ScRbSe2 (No. 166) by DFT (PBEsol) → static dielectric constant 15.2
RuAgBi2O6 (R3) by HSEsol → largest spin moment on one atom 1.680 μB
iodyl fluoride (No. 9), +2% (010) biaxial strain by rVV10 → energy relative to the unstrained cell 1.766 meV/atom, mean in-plane stress, positive in tension 0.851 GPa
Pt2NbS2Se4 (No. 156) by DFT-LDA (remark: doubtful: it relaxed to a cell whose proportions differ from the given one's by over 8%) → density of states within about 0.2 eV of the Fermi level 0.392 states/eV per atom
AgNi4Nd (No. 216) by PBEsol+SOC → magnetic moment 0.26 μB per atom
TiAs2O6Br2 (No. 147) by HSE06+D3(BJ) → electron effective mass 1.16 electron masses
VLaNaO4 (No. 129) by DFT (r2SCAN) (remark: not the ground state) → lowest optical phonon at the zone centre (negative if imaginary) 67.96 cm⁻¹
ZnCd3Te4 (P3m1) by r2SCAN+D3(BJ)-ATM → calculated band gap 1.22 eV
SnLu2CaO6 (No. 146) by SevenNet-0 (machine-learned potential) → shear modulus (Hill average) 60.47 GPa, Young's modulus (Hill average) 158.0 GPa, elastic constant C11 235.3 GPa, elastic constant C12 117.0 GPa, elastic constant C13 88.32 GPa, elastic constant C33 183.3 GPa
CrBiF6 (No. 148) by PET-OMat-S (machine-learned potential) (remark: doubtful: it relaxed to a cell whose proportions differ from the given one's by over 8%) → volume 17.0 Å³ per atom
titanium monofluoride (No. 166), +2% (0001) biaxial strain, out-of-plane dimension fixed by HSE06+D3(BJ) → calculated band gap 0.00 eV
FeAsSiO (No. 99) by DFT (PBEsol) (remark: not the ground state; without LO-TO splitting) → highest zone-center phonon 475 cm⁻¹